DFT results

Compound & Space group & Method & Result \\
\hline
MnRh5Al4 & P4/mmm & r²SCAN & net magnetization 0.5 Bohr magnetons per atom \\
Y3Pt2Zn9 & Immm & r²SCAN & width of the photon-energy range with hyperbolic dispersion 0.00 eV; average interband ε₂ between 800 and 2500 nm 51 \\
BaSr2Eu2Cl10 & I4/mmm & r2SCAN+rVV10 & energy separation to the next valence band of the same spin 0.00 eV \\
C12H10CoN4O6V2 & P-1 & r2SCAN+rVV10 & stiffness matrix element C45 -13.8 GPa; stiffness matrix element C46 4.9 GPa; stiffness matrix element C56 -6.6 GPa \\
Sr2Pt4As2P & I-4m2 & r²SCAN & 5d orbital population per Pt atom (occupied states) 9.1; centroid of the occupied Pt 5d PDOS (EF = 0) -3.34 eV; 4s orbital population per As atom (occupied states) 1.7; centroid of the occupied As 4s PDOS (EF = 0) -11.89 eV; 4p orbital population per As atom (occupied states) 3.8; centroid of the occupied As 4p PDOS (EF = 0) -4.36 eV \\
TbNiZn & P-62m & r²SCAN & unscreened Drude plasma energy 3.86 eV; lowest of the three principal unscreened plasma energies 3.29 eV; lowest plasmon frequency 14.33 eV; −ε′/ε″ (633 nm) 0.20; opaque-surface solar absorptance α_sol 36 %; visible light transmission (VLT) through a 10 nm film 25 % \\
LaRuPF & P4/nmm & r²SCAN & imaginary dielectric function ε2 (interband only) at 0.5 eV 2.7; imaginary dielectric function ε2 (interband only) at 0.75 eV 3.8; imaginary dielectric function ε2 (interband only) at 1 eV 6.7; imaginary dielectric function ε2 (interband only) at 1.25 eV 7.0; imaginary dielectric function ε2 (interband only) at 1.5 eV 8.4; imaginary dielectric function ε2 (interband only) at 2 eV 15 \\
ZrMnAl & Amm2 & r²SCAN & plasma frequency ωp 2.09 eV; root-mean-square Fermi velocity 2.27 ×10⁵ m/s; electrical resistivity times electron MFP 27.9 ×10⁻¹⁶ Ω m²; minimum plasma frequency 1.77 eV; largest principal value of ωp 2.28 eV; ρλ product along the best axis 24.9 ×10⁻¹⁶ Ω m² \\
KHoSiS4 & P2_1 & r²SCAN & ΔEf -1.6 eV per atom \\
CrAu12Zn3 & P4/mmm & r²SCAN & μ0M 0.20 T; Fermi-level spin polarization 4 % \\
CaTi4S8 & C2/m & r²SCAN & plasma frequency ωp 2.55 eV; root-mean-square Fermi velocity 3.40 ×10⁵ m/s; electrical resistivity times electron MFP 26.6 ×10⁻¹⁶ Ω m²; minimum plasma frequency 0.28 eV; largest principal value of ωp 3.16 eV; ρλ product along the best axis 17.4 ×10⁻¹⁶ Ω m² \\
CsRb3H4 & I4/mmm & r2SCAN+rVV10 & valence-band hole effective mass within the ab plane 0.87 m0; mh* along c 1.2 m0 \\